First-principles data

We ran GFN1-xTB (tight binding) on SnGe2Si5 in Amm2, orthorhombic and found that its shear modulus (Hill average) is 33.27 GPa, its Young's modulus (Hill average) is 87.41 GPa, its energy of mixing from Ge3Si5 and Sn3Si5 in the Amm2 structure is -28.07 meV/atom, its Poisson's ratio (Hill average) is 0.314, its Vickers hardness (empirical estimate) is 5.024 GPa and its longitudinal speed of sound in a polycrystal is 5.869 km/s. Experimentally, bulk WS2 (P63/mmc) has a smallest direct gap of 2.0 eV (300 K, A exciton transition energy, exciton binding not added). When an atomically thin sheet of 2H-WS2 in P6_3/mmc, hexagonal (4 ML) is calculated with r2SCAN+D3(BJ), the computed smallest direct gap is 1.911 eV. When the (110) surface of IrInBi in F-43m (11.4 Å film) is calculated with PW91, the density of states within about 0.2 eV of the Fermi level is 0.543 states/eV per atom. We ran AM05 on a slab model of the (110) surface of InP (approximately 10 Å thick, with N on the outermost P sites) and found that its electron affinity is 4.55 eV. When a sheet of HfSSe is calculated with PBE, the lattice constant a is 3.709 Å, the lattice constant b is 6.413 Å and the height between the outermost atoms is 3.241 Å. When an atomically thin sheet of Ge3Sb6Se2STe9 is calculated with PBEsol, the mean distance to the nearest neighbour is 2.896 Å, the height between the outermost atoms is 10.58 Å, the lattice constant a is 7.137 Å, the mean distance from Se to its 6 nearest neighbours is 2.966 Å and the mean distance from S to its 6 nearest neighbours is 2.924 Å. We ran PET-MAD-S 1.6 (machine-learned potential) on the CdZnSe2 (11-20) surface in P3m1, trigonal (4.1 Å thick) and found that its surface energy is 0.29 J/m². We ran SevenNet-l3i5+D3(BJ) (machine-learned potential) on Cu2InGaO4 in Pnnm and found that its shear modulus (Hill average) is 45.01 GPa, its Young's modulus (Hill average) is 122.7 GPa and its Poisson's ratio (Hill average) is 0.363. We ran PBE on MoSi3C4 in P3m1, trigonal and found that its lattice constant a is 3.109 Å, its lattice constant c is 10.64 Å, its density is 4.254 g/cm³, its mean distance to the nearest neighbour is 1.914 Å and its shortest distance between two atoms is 1.894 Å. When ZnScGaO4 in Imma, orthorhombic is calculated with PBE, the volume is 11.5 Å³ per atom. We ran PBE on Cd on the Ga site (Cd_{Ga}) (site 1 of 3) in Ga3AlP2As2 in Pmm2, orthorhombic (Cd doping level: 16.7%) and found that its lattice constant a is 3.950 Å, its lattice constant b is 4.012 Å, its lattice constant c is 11.49 Å, its mean distance from the doped site to its 4 nearest neighbours is 2.592 Å and its change in volume per atom is 2.462 %. When the (11-20) surface of Fe2SeTe in P-6m2 (8.0 Å film) is calculated with SevenNet-l3i5 (machine-learned potential), the surface energy is 0.69 J/m². We ran PBE on a sheet of rhombohedral Bi2Se3 in R-3m (3 layers) and found that its ionization potential is 5.50 eV. When a neutral vacant Si site (Vac_{Si}) (next to 2 Ge and 2 Si) in GeSi2 in C2/m, monoclinic (calculated in a cell of 36 atoms) is calculated with RPBE (remark: doubtful), the net spin moment of the cell is 0.266 μB and the largest spin moment on one atom is 0.052 μB. We ran PBEsol on a neutral Mg vacancy in MgO2 in Pa-3 (24-atom cell, Mg-rich) (remark: doubtful: it includes the strain energy of another functional's geometry) and found that its defect formation energy is 8.06 eV. When Sb4Se3S3 in Pmn21 is calculated with PBE+D3 (remark: doubtful: it includes the strain energy of another functional's geometry), the energy of formation is -0.29 eV per atom.